Computed values

hydroxyl-covered monoclinic HfO$_{2}$(001) with a bridging OH density of 7.6 × 10¹⁴ cm⁻², surface Hf atom (bonded to 6 O, and to O of the adsorbate; 1.1 Å below the adsorbate-free surface's top heavy atom) beside the adsorbed product of the step O-Hf(NEtMe)3* + H2O → O-Hf(NEtMe)2(OH)* + HNEtMe (earlier: Hf(NEtMe)4 binds at O-H and loses NEtMe as HNEtMe), areal coverage of 0.95 per square nanometer | HSE06 ΔSCF on r2SCAN+rVV10 geometries (remark: its lab check passed, but had no case like this; its calibration, in a metal, may not carry over; the product may have lower forms; less sure for a transition metal in a compound) | Hf 4f7/2 binding energy (referenced to the vacuum level of the adsorbate-free surface, calibrated to one measured line): 21.30 eV